First-principles data

* monoclinic Mo₂HfO₈ (space group C2/c), -1% biaxial strain in the (001) plane: GGA-PBEsol energy relative to the unstrained cell 1.658 meV/atom, mean in-plane stress, positive in tension -2.117 GPa